First-principles data

## ordered GeTe$_{0.75}$S$_{0.25}$ (No. 160)
DFT-PBEsol results
shear modulus (Hill average): 28.82 GPa
Young's modulus (Hill average): 71.23 GPa
elastic constant C11: 92.38 GPa
elastic constant C12: 22.45 GPa
elastic constant C13: 33.02 GPa
elastic constant C33: 52.58 GPa

## RbAuIBr$_2$ (No. 2)
DFT-PBEsol results
shear modulus (Hill average): 5.03 GPa
Young's modulus (Hill average): 13.49 GPa
highest zone-centre vibration of the computed cell: 235.1 cm⁻¹
energy of mixing from RbAuI3 and RbAuBr3 in the C2/m structure: -1.315 meV/atom
Poisson's ratio (Hill average): 0.342
longitudinal speed of sound in a polycrystal: 1.960 km/s

## MgH$_2$WO$_5$ (No. 2)
PET-OMAD-S (machine-learned potential) results
shear modulus (Hill average): 26.07 GPa
Young's modulus (Hill average): 67.20 GPa
highest zone-centre vibration of the computed cell: 3470 cm⁻¹
Poisson's ratio (Hill average): 0.289
longitudinal speed of sound in a polycrystal: 4.414 km/s
transverse speed of sound in a polycrystal: 2.404 km/s

## CaMgSi (calcium magnesium silicide) (No. 216)
DFT-PBE results
shear modulus (Hill average): 29.60 GPa
Young's modulus (Hill average): 72.46 GPa
energy of mixing from Mg2Si and Ca2Si in the Fm-3m structure: -48.16 meV/atom
Poisson's ratio (Hill average): 0.224
longitudinal speed of sound in a polycrystal: 6.448 km/s
transverse speed of sound in a polycrystal: 3.845 km/s

## Sc$_2$AlN$_3$ (No. 139)
DFT-PBE results
shear modulus (Hill average): 155.1 GPa
Young's modulus (Hill average): 370.6 GPa
elastic constant C11: 420.9 GPa
elastic constant C12: 52.77 GPa
elastic constant C13: 126.7 GPa
elastic constant C33: 369.3 GPa

## W$_2$P$_3$N (No. 8)
PET-OMat-S (machine-learned potential) results
shear modulus (Hill average): 86.19 GPa
Young's modulus (Hill average): 221.6 GPa
highest zone-centre vibration of the computed cell: 647.3 cm⁻¹
energy of mixing from WN2 and WP2 in the P-6m2 structure: 125.5 meV/atom
Poisson's ratio (Hill average): 0.286
longitudinal speed of sound in a polycrystal: 5.667 km/s

## InGa2AlS6 (R3)
PET-OMat-S+D3(BJ) (machine-learned potential) results
shear modulus (Hill average): 29.72 GPa
Young's modulus (Hill average): 80.11 GPa
elastic constant C11: 145.9 GPa
elastic constant C12: 76.48 GPa
elastic constant C13: 52.28 GPa
elastic constant C33: 138.2 GPa

## In$_2$GaPAs$_2$ (No. 156)
DFT-PBE results
remark: doubtful
shear modulus (Hill average): 28.77 GPa
Young's modulus (Hill average): 73.52 GPa
elastic constant C11: 96.41 GPa
elastic constant C12: 38.72 GPa
elastic constant C13: 28.57 GPa
elastic constant C33: 112.1 GPa